First-principles data

crystal, system, method, remark, Hirshfeld-partitioned spin magnetization on Ga [Bohr magnetons], net magnetic moment (spin) [Bohr magnetons]
one gallium atom on a free-standing graphene sheet with a 21.8° tilt boundary of 5- and 7-membered carbon rings, relaxed adsorption geometry, r2SCAN+rVV10, the spin state depends on the k-mesh, 0.01, 0.49